Formula & Symmetry & System & Functional & Remark & Result \\
\hline
zircon (ZrSiO4) & - & Y–H complex (Y_{Zr}–H_{i}), charge -1, spin 1/2, about C1 symmetry, nucleus: O with 1 Si at 1.61 Å and 2 Zr at 2.18 to 2.20 Å, 2.2 Å from the atom with the most spin & r2SCAN on HSE06 geometries & this charge is never the stable one; in a test radical the isotropic part was over 25% off the all-electron value & isotropic part of the ¹⁷O hyperfine tensor 1.76 MHz; ¹⁷O anisotropic hfi parameter (A∥ − a)/2 -1.38 MHz \\
alpha-Al2O3 & - & Au at the Al position (Au_{Al}), charge +1, spin 1/2, about C1 symmetry, nucleus: O with 3 Al at 1.86 to 2.00 Å and 1 Au at 1.97 Å, 1.97 Å from the atom with the most spin & PBEsol on HSE06 geometries & - & isotropic part of the ¹⁷O hyperfine tensor -10.4 MHz; ¹⁷O anisotropic hfi parameter (A∥ − a)/2 -4.91 MHz; ¹⁷O nuclear quadrupole coupling e²Qq/h -7.34 MHz; Voronoi spin population of the atom 0.026 electrons \\
monoclinic HfO2 & P2_1/c, no. 14 & N–S complex (N_{O}–S_{O}), charge 0, spin 1/2, on the O site with 4 Hf at a mean 2.20 Å and the O site with 3 Hf at a mean 2.08 Å, about C1 symmetry, nucleus: O with 4 Hf at 2.14 to 2.25 Å, 2.61 Å from the atom with the most spin & HSE06 & this charge is never the stable one & isotropic part of the ¹⁷O hyperfine tensor -8.37 MHz; ¹⁷O anisotropic hfi parameter (A∥ − a)/2 -4.01 MHz; ¹⁷O nuclear quadrupole coupling e²Qq/h -0.63 MHz; EFG asymmetry (Vxx − Vyy)/Vzz 0.63; Voronoi spin population of the atom 0.023 electrons; local s-channel spin population (PAW-sphere projection) 0.001 electrons \\
alpha-quartz SiO2 & - & Zr–Cu complex (Zr_{Si}–Cu_{i}), charge +2, spin 1/2, about C1 symmetry, nucleus: O with 1 Si at 1.66 Å, 1 Cu at 1.88 Å and 1 Zr at 2.06 Å, 1.88 Å from the atom with the most spin & r2SCAN on HSE06 geometries & in a test radical the isotropic part was over 25% off the all-electron value & isotropic part of the ¹⁷O hyperfine tensor -33.1 MHz; ¹⁷O anisotropic hfi parameter (A∥ − a)/2 -15.7 MHz \\
wurtzite ZnO & - & Na–vacancy complex (Na_{Zn}–v_{O}), charge 0, spin 1/2, about Cs symmetry, nucleus: O with 4 Zn at 1.93 to 2.01 Å, 3.24 Å from the atom with the most spin, mean of 2 alike & PBEsol on HSE06 geometries & this charge is never the stable one & isotropic part of the ¹⁷O hyperfine tensor -20.2 MHz; ¹⁷O anisotropic hfi parameter (A∥ − a)/2 -4.19 MHz; ¹⁷O nuclear quadrupole coupling e²Qq/h -0.79 MHz; Voronoi spin population of the atom 0.030 electrons \\
rutile GeO2 & - & Tc at the Ge position (Tc_{Ge}), charge +1, spin 1, about C2h symmetry, nucleus: O with 2 Ge at 1.88 to 1.92 Å and 1 Tc at 1.94 Å, 1.94 Å from the atom with the most spin, mean of 2 alike & PBEsol on HSE06 geometries & the ground state is unsure & isotropic part of the ¹⁷O hyperfine tensor -0.66 MHz; ¹⁷O anisotropic hfi parameter (A∥ − a)/2 -5.30 MHz; ¹⁷O nuclear quadrupole coupling e²Qq/h 5.58 MHz; Voronoi spin population of the atom 0.106 electrons \\
HfZrO4 & Pc & C on O's site next to Si on Hf's site, polar orthorhombic phase, Hf and Zr in alternate (001) planes, charge +1, spin 1/2, on the O site with 2 Hf and 1 Zr at a mean 2.11 Å, about C1 symmetry, nucleus: O with 1 C at 1.44 Å, 1 Hf at 2.13 Å and 2 Zr at 2.26 to 2.87 Å, 1.44 Å from the atom with the most spin & PBEsol on HSE06 geometries & - & isotropic part of the ¹⁷O hyperfine tensor -1.49 MHz; ¹⁷O anisotropic hfi parameter (A∥ − a)/2 -13.5 MHz; ¹⁷O nuclear quadrupole coupling e²Qq/h -7.10 MHz; Voronoi spin population of the atom 0.083 electrons \\
m-ZrO2 & - & Ge–N complex (Ge_{Zr}–N_{O}), charge 0, spin 1/2, on the O site with 3 Zr at a mean 2.09 Å, about C1 symmetry, nucleus: O with 3 Zr at 2.03 to 2.17 Å, 3.01 Å from the atom with the most spin & r2SCAN on HSE06 geometries & this charge is never the stable one; in a test radical the isotropic part was over 25% off the all-electron value & isotropic part of the ¹⁷O hyperfine tensor -5.55 MHz; ¹⁷O anisotropic hfi parameter (A∥ − a)/2 -3.51 MHz \\
bixbyite Y2O3 & - & Ge–N complex (Ge_{Y}–N_{O}), charge +1, spin 1/2, on the Y site with 6 O at a mean 2.28 Å, about C1 symmetry, nucleus: O with 4 Y at 2.25 to 2.32 Å, 3.12 Å from the atom with the most spin & r2SCAN on HSE06 geometries & in a test radical the isotropic part was over 25% off the all-electron value & isotropic part of the ¹⁷O hyperfine tensor -2.25 MHz; ¹⁷O anisotropic hfi parameter (A∥ − a)/2 -1.98 MHz \\
bixbyite In2O3 & Ia-3, no. 206 & Al–Mo complex (Al_{In}–Mo_{In}), charge +1, spin 1, on the In site with 6 O at a mean 2.18 Å and the In site with 6 O at a mean 2.19 Å, about C1 symmetry, nucleus: O with 1 Mo at 2.01 Å, 1 Al at 2.15 Å and 2 In at 2.25 to 2.28 Å, 2.01 Å from the atom with the most spin & DD-PBE0 on HSE06 geometries & - & isotropic part of the ¹⁷O hyperfine tensor 1.16 MHz; ¹⁷O anisotropic hfi parameter (A∥ − a)/2 -3.23 MHz; Voronoi spin population of the atom 0.040 electrons \\
B1 MgO & - & Ga–vacancy complex (Ga_{Mg}–v_{Mg}), charge +2, spin 3/2, about C2v symmetry, nucleus: O with 6 Mg at 2.08 to 2.14 Å, 2.95 Å from the atom with the most spin, mean of 4 alike & r2SCAN on HSE06 geometries & in a test radical the isotropic part was over 25% off the all-electron value & isotropic part of the ¹⁷O hyperfine tensor -1.00 MHz; ¹⁷O anisotropic hfi parameter (A∥ − a)/2 -1.74 MHz \\
hexagonal La2O3 & P-3m1 & Al on La's site next to Y on La's site, charge -1, spin 1/2, about Cs symmetry, nucleus: O with 1 Y at 2.20 Å and 3 La at 2.34 to 2.43 Å, 2.2 Å from the atom with the most spin, mean of 2 alike & r2SCAN on HSE06 geometries & in a test radical the isotropic part was over 25% off the all-electron value & isotropic part of the ¹⁷O hyperfine tensor -5.61 MHz; ¹⁷O anisotropic hfi parameter (A∥ − a)/2 -4.41 MHz \\
HfSiO4 & I4_1/amd, no. 141 & F–Ti complex (F_{O}–Ti_{Hf}), charge 0, spin 1/2, about Cs symmetry, nucleus: O with 1 Si at 1.63 Å, 1 Ti at 2.20 Å and 1 Hf at 2.21 Å, 2.2 Å from the atom with the most spin & r2SCAN on HSE06 geometries & in a test radical the isotropic part was over 25% off the all-electron value & isotropic part of the ¹⁷O hyperfine tensor 1.92 MHz; ¹⁷O anisotropic hfi parameter (A∥ − a)/2 -0.79 MHz \\
β-Ga2O3 & C2/m & Zn on Ga's site next to a vacancy of O, charge 0, spin 1/2, on the O site with 3 Ga at a mean 1.91 Å and the Ga site with 6 O at a mean 2.00 Å, about C1 symmetry, nucleus: O with 3 Ga at 1.84 to 1.95 Å, 1.84 Å from the atom with the most spin & DD-PBE0 on HSE06 geometries & this charge is never the stable one & isotropic part of the ¹⁷O hyperfine tensor -47.8 MHz; ¹⁷O anisotropic hfi parameter (A∥ − a)/2 -9.84 MHz; ¹⁷O nuclear quadrupole coupling e²Qq/h 6.72 MHz; Voronoi spin population of the atom 0.060 electrons \\
cubic diamond (C) & - & O–O complex (O_{C}–O_{C}), charge +1, spin 1/2, about Cs symmetry, nucleus: O with 3 C at 1.50 to 1.53 Å, part of the defect, 2.99 Å from the atom with the most spin & r2SCAN on HSE06 geometries & in a test radical the isotropic part was over 25% off the all-electron value & isotropic part of the ¹⁷O hyperfine tensor -20.3 MHz; ¹⁷O anisotropic hfi parameter (A∥ − a)/2 -0.46 MHz \\